RPBE predicts that the LiV₄Zn₃(001) surface (No. 12) (slab: large) has a DFT-RPBE adsorption energy E_ads of O of -0.28 eV.

RPBE gives the (0001) surface of Zr19C16As4 (R-3m) a DFT-RPBE adsorption energy E_ads of O of 0.81 eV.